Al$_3$AuCa$_3$Si$_2$ (P-62m) by r2SCAN -> ΔH$_f$ -0.61 eV/atom
In$_3$NAsSb (P3m1), [1-100] axis strained uniaxially by +0.5% by MACE-MPA-0 (machine-learned potential) -> E$_{strain}$ 0.073 meV/atom, longitudinal stress in uniaxial tension (+) or compression (−) 0.185 GPa